Computed values

## Ba<sub>3</sub>GaN<sub>3</sub> (barium gallium nitride) (P6<sub>3</sub>/m), (0001) surface plane, thickness t = 8.5 Å
DFT (PBEsol) results
theoretical smallest direct gap: 0.742 eV

## rutile CrO<sub>2</sub> (P4<sub>2</sub>/mnm)
vdW-DF2 results
density of states within about 0.4 eV of the Fermi level: 0.287 states/eV per atom
spin polarisation near the Fermi level: 99.53 %
largest spin moment on one atom: 2.084 μB